Ca2MnTaO6 (P-1) was studied in r2SCAN+U, where its sizes of spin moments (with spin-orbit coupling, Mn) equals 3.32 μB. Within DFT (r2SCAN), orthorhombic NiUS3 (nickel uranium sulfide) (Pnma) is found to have a sizes of spin moments (with spin-orbit coupling, U) of 1.78 μB and a net spin moment (with spin-orbit coupling) of 1.88 μB per formula unit. Within r2SCAN+rVV10, Cs2NbI2Br4 (I4/mmm) is found to have a sizes of spin moments (with spin-orbit coupling, Nb) of 0.70 μB and a net spin moment (with spin-orbit coupling) of 1.00 μB per formula unit. Within DFT (r2SCAN), PuPd2Au4 (I4/mmm) is found to have a sizes of spin moments (with spin-orbit coupling, Pu) of 4.79 μB. orthorhombic Mn2SnTe4 (manganese tin telluride) (Pnma) was studied in r2SCAN+rVV10, where its sizes of spin moments (with spin-orbit coupling, Mn) equals 4.40 μB. rhombohedral RbNa2NpCl6 (rubidium sodium neptunium chloride) (R3) was studied in r2SCAN+U, where its sizes of spin moments (with spin-orbit coupling, Np) equals 3.58 μB and its net spin moment (with spin-orbit coupling) equals 3.88 μB per formula unit. Within DFT (r2SCAN), tetragonal OPaS (P4/nmm) is found to have a sizes of spin moments (with spin-orbit coupling, Pa) of 0.50 μB. cubic Fr2RbCmF6 (Fm-3m) was studied in DFT (r2SCAN), where its sizes of spin moments (with spin-orbit coupling, Cm) equals 6.17 μB and its net spin moment (with spin-orbit coupling) equals 6.83 μB per formula unit.